DFT results

A C atom (in CHO2; bonded to H and 2 O) of reacted HCOOH (split into CHO2 (on Zn) and H (on O)) on bare (101̄0) facet of hexagonal wurtzite ZnO (at a coverage of 0.75/nm²) was studied in HSE06 ΔSCF on r2SCAN+rVV10 geometries (remark: other products may be lower; less sure, as electrons probably drifted into a level that the hole pulls down), where its core-level C 1s binding energy (from the vacuum level of the adsorbate-free surface, calibrated to one measured line) equals 293.95 eV. A C atom (in C6H16NSi; bonded to 3 H and C; one of 4 alike) of the adsorbed product of the step SiH3* → SiH2* + H* (earlier: SiH3(NiPr2) dissociates at its bond to NiPr2) on bare α-Al2O3(0001) (coverage 0.73 per nm²) was studied in HSE06 ΔSCF on r2SCAN+rVV10 geometries (remark: its lab check passed, but had no case like this; the product may have lower forms), where its core-level C 1s binding energy (from the vacuum level of the adsorbate-free surface, calibrated to one measured line) equals 289.12 eV. A C atom (bonded to 3 H and N; one of 4 alike) of intact adsorbed Hf(NEtMe)4 on bare Cu(111) slab (at a coverage of 0.67/nm²) was studied in PBEsol ΔSCF on r2SCAN+rVV10 geometries (remark: its lab check passed, but had no case like this), where its core-level C 1s binding energy (from the Fermi level, calibrated to one measured line) equals 285.23 eV. Within RPBE ΔSCF on r2SCAN+rVV10 geometries, a C atom (bonded to 2 H and 2 C, and to W of the surface) of intact adsorbed tricarbonyl(1,3-cyclohexadiene)ruthenium on bare W(110) slab (at a coverage of 0.88/nm²) (remark: its lab check passed, but had no case like this; partly dissociated, with a bond stretched by over 18%) is found to have a core-level C 1s binding energy (from the Fermi level, calibrated to one measured line) of 285.07 eV. A C atom (in C5H2F6O2; bonded to 3 F and C; C-F 1.34 Å, C-C 1.52 Å) of reacted hexafluoroacetylacetone (enol) (inserted into a surface Si-Si bond) on fluorine-passivated Si(100)-2×1 surface with a single F on every dimer atom (at a coverage of 0.85/nm²) was studied in HSE06 ΔSCF on r2SCAN+rVV10 geometries (remark: its lab check passed, but had no case like this; other products may be lower), where its core-level C 1s binding energy (from the vacuum level of the adsorbate-free surface, calibrated to one measured line) equals 298.02 eV. A C atom (in C6H7N; bonded to 2 C and N) of reacted aniline (bonded to the surface, from which H2S came loose) on zinc-blende ZnS(110) with as many H₂S as top-layer Zn, one in three dissociated to SH and H (at a coverage of 0.82/nm²) was studied in r2SCAN ΔSCF on r2SCAN+rVV10 geometries (remark: its lab check passed, but had no case like this; the surface is metastable, as it has a lower form; other products may be lower), where its core-level C 1s binding energy (from the vacuum level of the adsorbate-free surface, calibrated to one measured line) equals 290.61 eV. A C atom (bonded to 3 H and N; one of 3 alike) of intact adsorbed NMe3 on F/a-SiO₂ at 4.1 F atoms nm⁻² (at a coverage of 0.69/nm²) was studied in HSE06 ΔSCF on r2SCAN+rVV10 geometries (remark: its lab check passed, but had no case like this; one small patch, and a learned potential made the glass; the surface is metastable, as it has a lower form), where its core-level C 1s binding energy (from the vacuum level of the adsorbate-free surface, calibrated to one measured line) equals 292.34 eV. A C atom (in C2H8NOTi; bonded to 3 H and N; one of 2 alike) of the adsorbed product of the step (O)2Ti(NMe2)2* + H2O → (O)2Ti(NMe2)(OH)* + HNMe2 (earlier: Ti(NMe2)4 binds at O-H and loses NMe2 as HNMe2, then the grafted group loses NMe2 as HNMe2 to another O-H) on hydroxylated (001) surface of anatase TiO₂ with 4.7 terminal OH groups per nm² (at a coverage of 0.78/nm²) was studied in PBEsol ΔSCF on r2SCAN+rVV10 geometries (remark: its lab check passed, but had no case like this; the real surface's full reconstruction is left out; one NMe2 had taken a further hydrogen beforehand, which the equation doesn't show; the product may have lower forms), where its core-level C 1s binding energy (from the vacuum level of the adsorbate-free surface, calibrated to one measured line) equals 292.03 eV. Within r2SCAN ΔSCF on r2SCAN+rVV10 geometries, a C atom (bonded to 2 H, N and C; one of 4 alike) of intact adsorbed Hf(NEtMe)4 on clean MgO(100) surface (at a coverage of 0.71/nm²) (remark: its lab check passed, but had no case like this) is found to have a core-level C 1s binding energy (from the vacuum level of the adsorbate-free surface, calibrated to one measured line) of 290.10 eV. A C atom (in a molecule with no bond to the surface; bonded to O and 3 C; C-O 1.43 Å, C-C 1.52 to 1.53 Å; one of 3 alike) of intact adsorbed Hf(OtBu)4 on β-Si3N4(0001) with 6.0 NH2 and 6.0 NH per nm² (coverage 0.67 per nm²) was studied in HSE06 ΔSCF on r2SCAN+rVV10 geometries (remark: its lab check passed, but had no case like this), where its core-level C 1s binding energy (from the vacuum level of the adsorbate-free surface, calibrated to one measured line) equals 291.17 eV. A C atom (bonded to 3 H and Pt, and to Ta of the surface) of intact adsorbed Pt(MeCp)Me3 on bare cubic TaN(100), distorted (coverage 0.65 per nm²) was studied in RPBE ΔSCF on r2SCAN+rVV10 geometries (remark: its lab check passed, but had no case like this; the thin slab distorts; the surface is metastable, as it has a lower form; partly dissociated, with a bond stretched by over 18%; the slab is probably too thin, so it may be 0.4 eV off), where its core-level C 1s binding energy (from the Fermi level, calibrated to one measured line) equals 284.04 eV. Within PBEsol ΔSCF on r2SCAN+rVV10 geometries, a C atom (in C6H16N2Zr; bonded to 3 H and C; one of 2 alike) of the adsorbed product of the step O-H* + O-Zr(NEtMe)3* → (O)2Zr(NEtMe)2* + HNEtMe (earlier: Zr(NEtMe)4 binds at O-H and loses NEtMe as HNEtMe) on (0001)-oriented hexagonal La₂O₃ with a hydroxylated surface carrying 10.0 OH sites per nm² (at a coverage of 0.83/nm²) (remark: its lab check passed, but had no case like this; one of several forms of this termination; the surface is metastable, as it has a lower form; the product may have lower forms; a little less sure, as it converged slowly) is found to have a core-level C 1s binding energy (from the vacuum level of the adsorbate-free surface, calibrated to one measured line) of 288.51 eV.